Calculated properties

According to r²SCAN+rVV10, BiInTe (301) in Pnma (remark: perhaps lowered by a distortion) has a surface energy per unit area of 0.5 J m-2. According to r²SCAN+rVV10, SiH (0001) in P-3m1 has a surface energy per unit area of 0.1 J m-2. According to r²SCAN+rVV10, ZnBeTe2 (100) in P-4m2 has a surface energy per unit area of 0.5 J m-2. At the r²SCAN level, PbSiF6 (11-20) in R-3m shows a surface energy per unit area of 0.3 J m-2. At the r²SCAN level, cubic K2SiH6 (111) in Fm-3m shows a surface energy per unit area of 0.2 J m-2. According to r²SCAN+U, PbTi2O6 (001) in C2/m has a surface energy per unit area of 1.1 J m-2. At the r²SCAN+rVV10 level, In2AlAsS3 (11-1) in Cm shows a surface energy per unit area of 0.6 J m-2. At the r²SCAN level, Mg2RuO4 (001) in P4122 shows a surface energy per unit area of 1.4 J m-2. At the r²SCAN level, Zr2CuGeSi3 (111) in Cmcm shows a surface energy per unit area of 1.8 J m-2. At the r²SCAN level, the (110) surface of MgNiSnO4 in Imma (remark: may be polar) shows a surface energy per unit area of 1.5 J m-2. At the r²SCAN level, Sr4PbO6 (11-20) in R-3c shows a surface energy per unit area of 0.8 J m-2. According to r²SCAN+rVV10, AgIn2AsTe2 (001) in I-4m2 has a surface energy per unit area of 0.3 J m-2. According to r²SCAN, Cu3Au-type MnZn3 (221) has a surface energy per unit area of 1.3 J m-2. At the r²SCAN level, YMn2B6 (112) in Immm shows a surface energy per unit area of 2.7 J m-2. According to r²SCAN, Ti3NbC2 (01-15) in R-3m has a surface energy per unit area of 2.2 J m-2. At the r²SCAN level, AgAsO3 (11-23) in R-3 shows a surface energy per unit area of 0.5 J m-2. According to r²SCAN+rVV10, the (11-26) surface of HgCd4Te5 in R3m (remark: perhaps lowered by a distortion) has a surface energy per unit area of 0.5 J m-2. According to r²SCAN, Ba2CaSbO5F (101) in I4mm (remark: perhaps lowered by a distortion) has a surface energy per unit area of 1.6 J m-2. At the r²SCAN+rVV10 level, HfTe5 (010) in Cmcm shows a surface energy per unit area of 0.1 J m-2. According to r²SCAN, Sc2Fe3Al (21-30) in P63/mmc has a surface energy per unit area of 2.0 J m-2. At the r²SCAN level, the (102) surface of TiMnPt2 in I4/mmm shows a surface energy per unit area of 2.0 J m-2. According to r²SCAN, the (22-1) surface of CaMnSi2O6 in C2/c has a surface energy per unit area of 1.1 J m-2. According to r²SCAN, Ti3Si2 (111) in P4/mbm has a surface energy per unit area of 2.3 J m-2. According to r²SCAN+rVV10, chalcopyrite CdGeP2 (116) has a surface energy per unit area of 0.9 J m-2.